We ran DFT-r2SCAN on BaCo2Ga9 (P6/mmm) and found that its energy of formation is -0.34 eV per atom.
When ScTa3S6 (P6322) is calculated with DFT-r2SCAN, the bulk modulus is 100 GPa.
We ran r2SCAN+D4 on Ag2CO3 (P-62m) and found that its theoretical band gap is 1.00 eV. When Ag2CO3 (monoclinic, P21/m) is measured, the band gap is 2.5 eV.
We ran DFT-r2SCAN on Rb2O3(ClO4) (P21/m) and found that its volume is 18.4 Å³ per atom.
We ran DFT-HSE06 on Li2CuO2 (Immm) and found that its theoretical least direct gap is 3.95 eV.
When CuNiO2 (C2/m) is calculated with DFT-r2SCAN, the density is 6.72 g/cm³, the energy above competing phases is 16 meV/atom and the cohesive energy is 4.51 eV/atom.
We ran DFT-r2SCAN on Ta3Co3B2P (P-62m) and found that its volume is 11.4 Å³ per atom.
We ran DFT-HSE06 on CaBiO2Br (P21/m) and found that its theoretical least direct gap is 4.88 eV and its theoretical band gap with spin-orbit coupling is 4.18 eV.
We ran DFT-PBE on Ti2Co (I4/mmm) and found that its largest atomic moment is 0.57 μB, its magnetisation is 0.09 T, its size of the spin polarisation at Fermi level is 6 % and its lead of parallel spins over the best other order is 2 meV per magnetic atom.
When PtRuF6 (R-3) is calculated with DFT-r2SCAN, the theoretical band gap is 0.35 eV.
When ScGa (Cmcm) is calculated with DFT-PBE, the shear modulus is 42.6 GPa and the Young's modulus is 108 GPa.
We ran DFT-r2SCAN on MnF2 (Fm-3m) and found that its net moment is 0.00 μB per atom.
When Gd2Tl (P63/mmc) is calculated with DFT-r2SCAN, the energy of formation is -0.39 eV per atom.
We ran r2SCAN+D4 on (Se4S4)(Cl2)4 (I4) and found that its net moment is 0.00 μB per atom.
We ran r2SCAN+rVV10 on Pd3Bi2S2 (I213) and found that its volume is 20.7 Å³ per atom.
We ran DFT-r2SCAN on LiCo(CO3)2 (P-31c) and found that its net moment is 0.00 μB per atom.
When LiCaFeF6 (P42/m) (element: Li) is calculated with DFT-r2SCAN, the mean binding energy of the Li is 5.78 eV per atom, the mean voltage for removing all the Li is 5.78 V, the swelling with the Li, against the emptied crystal is 1.6 %, the energy above rivals with all the Li removed is 27 meV per atom and the specific energy as a cathode for Li is 715 Wh/kg.
We ran vdW-DF-cx on KRhSnBr6 (R3) and found that its energy of formation is -0.85 eV per atom.
We ran DFT-HSE06 on NaLiB2O4 (I-4) and found that its theoretical band gap is 8.93 eV.
When NiTcI6 (P42/m) is calculated with r2SCAN+rVV10, the energy of formation is -0.22 eV per atom.
When CuCo2FeS4 (C2) is calculated with r2SCANh, the largest atomic moment is 3.59 μB and the magnetisation is 0.00 T.
We ran r2SCAN+rVV10 on NdZnSb2 (P4/nmm) and found that its volume is 25.4 Å³ per atom.
We ran DFT-r2SCAN on BaPt3B2 (P6/mmm) and found that its bulk modulus is 180 GPa.
We ran r2SCAN+rVV10 on ThSiO4 (I41/a) and found that its theoretical band gap is 5.36 eV.